According to r2SCAN meta-GGA, a self-trapped hole in Tl2(IO3)3 (space group P-1) has an energy gain of the trapped state over the delocalized state of 0.83 eV, a height of the level above the top of the valence band of 1.87 eV and an energy cost of the lattice distortion of 1.04 eV. According to r2SCAN+rVV10, a small electron polaron in Mg3Sb2 (space group P-3m1) (remark: no self-trapped carrier was found) has an energy gain of the trapped state over the delocalized state of 0.00 eV. According to r2SCAN meta-GGA, a self-trapped hole (STH) in PbOHI (space group Pnma) has an energy gain of the trapped state over the delocalized state of 0.36 eV, a height of the level above the top of the valence band of 1.34 eV, an energy cost of the lattice distortion of 0.98 eV and a migration barrier of 0.11 eV. According to r2SCAN meta-GGA, a self-trapped hole (STH) in Ti2Tm2O7 (space group Fd-3m) has an energy gain of the trapped state over the delocalized state of 0.43 eV, a height of the level above the top of the valence band of 1.56 eV and an energy cost of the lattice distortion of 1.13 eV. According to r2SCAN+rVV10, a self-trapped hole (STH) in Cd4MgS5 (space group R3m) (remark: no self-trapped carrier was found) has an energy gain of the trapped state over the delocalized state of 0.00 eV. According to r2SCAN meta-GGA, a self-trapped hole (STH) in calcium titanate-type Al2MgO4 has an energy gain of the trapped state over the delocalized state of 0.88 eV, a height of the level above the top of the valence band of 2.38 eV, an energy cost of the lattice distortion of 1.50 eV and a migration barrier of 0.05 eV. At the r2SCAN+rVV10 level, a small electron polaron in C3H4BN2Cl3 (space group P-1) shows an energy gain of the trapped state over the delocalized state of 0.63 eV, an energy level below the conduction band minimum of 1.85 eV, an energy cost of the lattice distortion of 1.22 eV and a migration barrier of 0.37 eV. At the r2SCAN+rVV10 level, a small electron polaron in Zn2HgSe3 (space group Cc) (remark: no self-trapped carrier was found) shows an energy gain of the trapped state over the delocalized state of 0.00 eV. At the r2SCAN+rVV10 level, a self-trapped hole (STH) in Mg4Te3S (space group Pmn2_1) shows an energy gain of the trapped state over the delocalized state of 0.10 eV, a height of the level above the top of the valence band of 0.67 eV and an energy cost of the lattice distortion of 0.57 eV. At the r2SCAN meta-GGA level, a small electron polaron in Sr2GeO4 (space group Pna2_1) shows an energy gain of the trapped state over the delocalized state of 0.57 eV, an energy level below the conduction band minimum of 2.86 eV, an energy cost of the lattice distortion of 2.29 eV and a migration barrier of 0.57 eV. At the r2SCAN+rVV10 level, a self-trapped hole (STH) in BiSiTe3 (space group R-3) (remark: no self-trapped carrier was found) shows an energy gain of the trapped state over the delocalized state of 0.00 eV. According to r2SCAN+rVV10, a small electron polaron in ZrAc2Cs2Se6 (space group C2/m) has an energy gain of the trapped state over the delocalized state of 0.05 eV, an energy level below the conduction band minimum of 0.35 eV and an energy cost of the lattice distortion of 0.30 eV. According to r2SCAN meta-GGA, a small electron polaron in forsterite (Mg2SiO4) (remark: no self-trapped carrier was found) has an energy gain of the trapped state over the delocalized state of 0.00 eV. According to r2SCAN meta-GGA, a self-trapped electron in Sr2MgWO6 (space group I4/m) has an energy gain of the trapped state over the delocalized state of 0.40 eV, an energy level below the conduction band minimum of 1.39 eV and an energy cost of the lattice distortion of 0.99 eV. At the r2SCAN meta-GGA level, a self-trapped hole (STH) in V2Bi4O11 (space group P-1) shows an energy gain of the trapped state over the delocalized state of 0.36 eV, a height of the level above the top of the valence band of 1.04 eV and an energy cost of the lattice distortion of 0.68 eV. According to r2SCAN meta-GGA, a self-trapped hole (STH) in NaPO3 (space group P-1) has an energy gain of the trapped state over the delocalized state of 1.30 eV, a height of the level above the top of the valence band of 2.92 eV, an energy cost of the lattice distortion of 1.62 eV and a migration barrier of 0.56 eV.